formula	symmetry	functional	remark	E_f [eV per atom]	lab value
CrTiSi3C5	P3m1	OFR2	-	-0.06	-
Mg3Al2Se6	R3	PET-OMat-S (machine-learned potential)	-	-1.05	-
Be3Mg3S5Te	P3m1	r2SCAN+SOC	-	-1.22	-
YBiV2O8	I-4m2	DFT (PBEsol)	-	-2.58	-
PbZn4S2Se3	R3m	HSE06 hybrid DFT	-	-0.76	-
Ti2TaAl	Fm-3m	DFT (PBEsol)	-	-0.18	-
PbZnS2	R-3m	r2SCAN meta-GGA	-	-0.62	-
W2Al2S5O3	P1	AM05	-	-1.13	-
InGaPSb	P2221	MACE-MPA-0 (machine-learned potential)	-	-0.18	-
CsKNaAs	P-3m1	DFT-LDA	-	-0.42	-
Li5Br4F	R-3m	r2SCAN meta-GGA	-	-1.98	-
Hf2TaSi6	C222	rMS-RPBEl	-	-0.46	-
Ta2Pd3Ru3Si4	I4/mmm	vdW-DF-cx	-	-0.40	-
LiHTe	P21/m	DFT (PBEsol)	-	-0.34	-
TiVCo2Sb2	P-4m2	optB86b-vdW	-	-0.41	-
KLiZnTe2	P3m1	LAK	-	-0.96	-
SrHfCu4Al2	P-6m2	r2SCAN+SOC	-	-0.24	-
Sr4N2HI	R-3m	PET-OMat-S (machine-learned potential)	-	-0.90	-
CsSbTe2	R-3m	DFT (PBEsol)	-	-0.52	-
XeF2	I4/mmm	r2SCAN+D3(BJ)	-	-0.61	formation enthalpy = -164 kJ/mol (solid, 298 K)
Ca2La2O2S3	C2/m	r2SCAN meta-GGA	-	-2.86	-
ordered ZnSe0.5Te0.5	R-3m	r2SCAN meta-GGA	-	-0.36	-
BaAg2SiSe3S	Cm	HSE06 hybrid DFT	-	-0.95	-
CaZnSi2N4	I-4	r2SCAN meta-GGA	-	-1.12	-
Mg3Cd3S4Te2	P3m1	DFT-LDA	-	-0.82	-
EuMn2Sb2	P-3m1	HSE06 hybrid DFT	not the ground state; doubtful	-0.69	-
YAuNi	Imma	MACE-MPA-0 (machine-learned potential)	-	-0.50	-
Sn2BiSbS5	R3m	vdW-DF-cx	-	-0.45	-
BaLaCuO4	I4mm	OFR2	-	-2.35	-
In2AlGaB2As6	P1	SCAN+rVV10	doubtful: it includes the strain energy of another functional's geometry	-0.13	-
MgPt2Si2	C2/m	SOGGA11	-	-0.75	-
Ce2PdZnO6	R-3	DFT (PBEsol)	-	-2.18	-